Simulation summary

transition-state theory on optB88-vdW//r2SCAN+rVV10 gives the reaction O-H* + HfCp(OMe)3 → O-Hf(C5H5)(OMe)2* + MeOH (HfCp(OMe)3 = (cyclopentadienyl)trimethoxohafnium) on methylated amorphous SiO2 (a model of SiOCH), with 2.8 Si-CH3 and 1.4 OH per nm² (1.45 nm² cell, gas at 10 Pa) (remark: not checked against measurements; one patch of a glass that a learned potential made; the slab may have a lower form) an activation energy from the local Arrhenius slope for gaseous product desorption at 250 °C of 0.48 eV and a log10 k in s⁻¹ for the product desorption step at 250 °C of 12.4.